Formula, Space group, System, Functional, Remark, Total magnetic moment per atom [Bohr magnetons per atom]
Fe3NiB2, Fmm2, "(110) slab, 3.6 Å film", LDA, -, 1.08
L12 MnPt3, -, "(111) slab, 20.1 Å film", r2SCAN, -, 1.16
LaCo4Ni, Cmmm, -, r2SCAN, -, 1.02
bcc iron, Im-3m, "(001) slab, 4.2 Å film", PBE, -, 2.82
MgMn6Al2GaAs3, P-6m2, -, LAK, -, 1.14
MnGa2S4 (manganese thiogallate), R3m, "free-standing 2D crystal, 1 layer", PBE+D3(BJ), -, 0.60
B20 manganese monogermanide, -, "(001) slab, 4.6 Å film", RPBE, -, 1.19
RbCuBr3, Pbcn, "(010) slab, 18.3 Å film", r2SCAN, not the ground state, 0.20
Ni2MnIn, Fm-3m, "(110) surface, 8.6 Å film", LDA, -, 1.05
CoCu, P6_3/mmc, -, PBE, -, 0.82
VMnB2, Amm2, -, PBE, -, 0.36
Ni2GeSi, -, "(100) film, about 9 Å thick, with V for the outermost Ge", PBEsol, -, 0.25
CoCuAl2, P4/mmm, "(110) surface, 4.0 Å film", LDA, -, 0.08
W2Cr2P3N, P3m1, -, PBE, -, 0.26
VFe, -, "(110) film, about 10 Å thick", PBE, doubtful, 0.19
MnRhP4, P2/m, -, PBEsol, -, 0.02
NiPS4, C2/m, -, r²SCAN+rVV10, -, 0.17
VSnS4, P2/m, -, LDA, -, 0.09
FeAl, Pm-3m, "(110) surface, 6.0 Å film", PW91, -, 0.76
YFe2B2, I4/mmm, "(100) slab, 5.4 Å film", PBE, -, 0.51
CoRhAl, P3m1, "(11-20) slab, 5.4 Å film", PBEsol, -, 0.61
Co (cobalt), -, "thin (0001)-oriented layer, about 14 Å thick, with Fe for the outermost Co", PBE, -, 1.87
Fe3Co2, -, "thin (0001)-oriented layer, about 8 Å thick ({111} on the underlying cubic axes), with Mn for the outermost Co", LDA, -, 2.59
Ru, -, "(10-10) film, about 12 Å thick, with Fe for the outermost Ru", PW91, -, 0.47